Q: What does PBE+rVV10L give for Ge2BiSbTeSe4 (Cm) (remark: doubtful: it includes the strain energy of another functional's geometry)?
A: The enthalpy of mixing ΔH_mix from the Cm end members Ge2BiSbTe5 and Ge2BiSbSe5 is -0.825 meV/atom.